rocksalt ScSe (space group Fm-3m, no. 225), (001) in-plane biaxial strain of -1%
functional: MACE-MPA-0 (machine-learned potential)
remark: without LO-TO splitting
top zone-centre optical mode: 210 1/cm

BaGaH5 (space group F-43m, no. 216)
functional: DFT (r2SCAN)
remark: without LO-TO splitting
top zone-centre optical mode: 1867 1/cm

CoRh (space group Amm2, no. 38)
functional: MACE-MPA-0 (machine-learned potential)
remark: without LO-TO splitting
top zone-centre optical mode: 232 1/cm

Ca2MgTe3 (space group P-3m1, no. 164)
functional: DFT (r2SCAN)
remark: without LO-TO splitting
top zone-centre optical mode: 245 1/cm

TaWMo2P4 (space group Pmm2)
functional: PET-MAD-S 1.6 (machine-learned potential)
remark: without LO-TO splitting
top zone-centre optical mode: 439 1/cm

Hg3SeTe5Zn3 (space group P3m1, no. 156)
functional: DFT (r2SCAN)
remark: without LO-TO splitting
top zone-centre optical mode: 189 1/cm

CsH6InLiRb (space group P3m1, no. 156), (0001) in-plane biaxial strain of +1.6%
functional: DFT (PBEsol)
remark: without LO-TO splitting
top zone-centre optical mode: 1319 1/cm

C4Hf3Nb (space group Cmmm, no. 65)
functional: hybrid DFT (HSE06)
remark: without LO-TO splitting
top zone-centre optical mode: 738 1/cm

CdMgSc2 (space group P4/mmm, no. 123), lattice fixed to that of MgSc2In
functional: DFT (PBEsol)
remark: without LO-TO splitting
top zone-centre optical mode: 273 1/cm

AlNbO6Pb2 (space group Fm-3m, no. 225)
functional: DFT (PBEsol)
remark: without LO-TO splitting
top zone-centre optical mode: 805 1/cm

PbSe2 (space group I4/mcm), -0.75% uniaxial strain along [100]
functional: DFT (PBEsol)
remark: without LO-TO splitting
top zone-centre optical mode: 259 1/cm

MgLaNO (space group Pmc21)
functional: DFT (PBEsol)
remark: without LO-TO splitting
top zone-centre optical mode: 513 1/cm

S3Se3Sn2Zr (space group P3m1, no. 156)
functional: r2SCAN+D3(BJ)
remark: without LO-TO splitting
top zone-centre optical mode: 333 1/cm

PdGeTe (space group F-43m)
functional: SevenNet-l3i5 (machine-learned potential)
remark: without LO-TO splitting
top zone-centre optical mode: 103 1/cm

PtAl5 (space group P-3m1)
functional: hybrid DFT (HSE06)
remark: without LO-TO splitting
top zone-centre optical mode: 366 1/cm

orthorhombic GeNi, uniaxial strain ∥ [001]: -2%
functional: DFT (PBEsol)
remark: without LO-TO splitting
top zone-centre optical mode: 281 1/cm

H2Hg2O3 (space group P-3m1, no. 164), lattice fixed to that of H2Cd2O3
functional: vdW-DF-cx
remark: without LO-TO splitting
top zone-centre optical mode: 3473 1/cm

beta-Al2O5Ti, uniaxial strain ∥ [001]: +1%
functional: DFT (PBEsol)
remark: without LO-TO splitting
top zone-centre optical mode: 867 1/cm

AgO2Sr (space group P4/mmm, no. 123)
functional: optPBE-vdW
remark: without LO-TO splitting
top zone-centre optical mode: 529 1/cm

F6MoV (space group R-3, no. 148), uniaxial strain ∥ [11-20]: +2.25%
functional: HISS
remark: without LO-TO splitting
top zone-centre optical mode: 661 1/cm

PbSi4O9 (space group C2)
functional: DFT (PBEsol)
remark: without LO-TO splitting
top zone-centre optical mode: 1034 1/cm

MgTe (space group R-3m, no. 166)
functional: HSE06+D3
remark: without LO-TO splitting
top zone-centre optical mode: 260 1/cm

GaLu2N5Y2 (space group R-3m, no. 166)
functional: DFT (PBEsol)
remark: without LO-TO splitting
top zone-centre optical mode: 586 1/cm

PPd2 (space group Fm-3m, no. 225)
functional: SG4
remark: without LO-TO splitting
top zone-centre optical mode: 285 1/cm

FeLaSi3 (space group I4mm, no. 107)
functional: PET-OMat-S (machine-learned potential)
remark: without LO-TO splitting
top zone-centre optical mode: 382 1/cm

cubic S2Ti (space group Fd-3m, no. 227)
functional: HSEsol
remark: without LO-TO splitting
top zone-centre optical mode: 403 1/cm

Bi3Ge2Mg2P (space group C2, no. 5), +2.25% shear, axes [001] and [010]
functional: DFT (PBEsol)
remark: without LO-TO splitting
top zone-centre optical mode: 345 1/cm

LiNaO4S (space group I-4, no. 82)
functional: DFT (PBEsol)
remark: without LO-TO splitting
top zone-centre optical mode: 1094 1/cm

NiTeSe (space group Pmn21)
functional: MACE-MPA-0 (machine-learned potential)
remark: without LO-TO splitting
top zone-centre optical mode: 187 1/cm

Al4AsBi3 (space group R3m, no. 160)
functional: DFT (PBEsol)
remark: without LO-TO splitting
top zone-centre optical mode: 340 1/cm

Ag2P4Sn2Sr3 (space group P-3m1, no. 164), lattice fixed to that of Sr3Ag2Zn2P4
functional: DFT (PBEsol)
remark: without LO-TO splitting
top zone-centre optical mode: 313 1/cm

Ga3Nb (space group I4/mmm, no. 139), uniaxial strain ∥ [001]: +1.6%
functional: PET-OMat-S (machine-learned potential)
remark: without LO-TO splitting
top zone-centre optical mode: 236 1/cm